Calculated properties

Within HSE06 on r2SCAN geometries, an extra Ru atom in amorphous As2Se3 (mean over cells' lowest sites) (remark: not checked against measurements; a learned potential made the glass; the guest binds to a flaw of the glass in some cells) is found to have a transition level above valence band (+4/+2) of 0.08 eV, a transition level above valence band (+2/0) of 0.57 eV and a transition level above valence band (0/-1) of 1.16 eV.
Silicon replacing bismuth (Si<sub>Bi</sub>) in rhombohedral bismuth selenide was studied in HSE06 + a hydrogenic model with r2SCAN's band mass (remark: spin-orbit coupling matters here, and is left out; this method missed its lab check), where its transition level above valence band (+1/0) equals 0.84 eV and its transition level below conduction band (+1/0) equals 0.00 eV.